| Crystal | Space group | Theory | Formation energy [eV/atom] | lab value |
|---|---|---|---|---|
| CsAl(CN2)2 | I4/mcm | r2SCAN+rVV10 | -0.6 | - |
| SrClF | I41md | DFT-r2SCAN | -3.5 | - |
| UPS | I4mm | DFT-PBE | -1.2 | - |
| Cd3As2 | P42/nmc | r2SCAN+rVV10 | -0.1 | Cd3As2 (I41/acd): formation enthalpy = -38.1 kJ/mol |